{"formula": "NaI2", "sg": "C2/c", "xc": "r2SCAN+rVV10", "reflectivity (450 nm) [%]": 34, "reflectivity (550 nm) [%]": 35, "reflectivity (633 nm) [%]": 35, "reflectivity (650 nm) [%]": 35}
{"formula": "Bi(TeO3)F", "sg": "P2_1/m", "xc": "r2SCAN", "mean net atomic charge of Bi from Bader analysis [e]": 2.14, "mean net atomic charge of Te from Bader analysis [e]": 2.34, "mean net atomic charge of O from Bader analysis [e]": -1.24, "mean net atomic charge of F from Bader analysis [e]": -0.78}
{"formula": "GdS2Br2", "sg": "P-1", "xc": "r2SCAN+rVV10 shifted to the HSE06 gap", "calculated absorption edge offset above Eg [eV]": 0.05, "lowest photon energy with direct absorption coefficient α_dir ≥ 10 μm⁻¹ [eV]": 3.23, "optical absorption coefficient for vertical transitions at a wavelength of 589 nm [per μm]": 0.00, "ideal PCE at 0.5 μm absorber thickness (direct transitions only) [%]": 8.2}
{"formula": "Mn2Ru", "sg": "Fd-3m", "xc": "r2SCAN", "avg. Bader vol. (Mn) [Å^3]": 11.1, "avg. Bader vol. (Ru) [Å^3]": 17.5}
{"formula": "Y2MgZn6", "sg": "P-3m1", "xc": "r2SCAN", "density of states at the Fermi level [per eV per atom]": 0.66}
{"formula": "C16H10I2O2", "sg": "C2/c", "xc": "r2SCAN+rVV10", "m*h,b [m₀]": 5.8, "mh* (10° from c*) [m₀]": 17}
{"formula": "Au2Zn2In", "sg": "P4/mbm", "xc": "r2SCAN", "free-carrier plasma energy without interband screening [eV]": 7.21, "lowest plasmon frequency [eV]": 10.17, "quasi-static Q_LSPR (−ε1/ε2) at 633 nm": 1.3, "solar absorptivity of the opaque material [%]": 18, "fraction of daylight transmitted by a 10-nm-thick film [%]": 16, "energy width ΔE of the hyperbolic window [eV]": 0.00}
{"formula": "MnGe2", "sg": "I4/mcm", "xc": "r2SCAN", "Mn-3d N(EF) per eV per Mn atom": 0.72, "Ge-4s N(EF) per eV per Ge atom": 0.031, "Ge-4p N(EF) per eV per Ge atom": 0.27}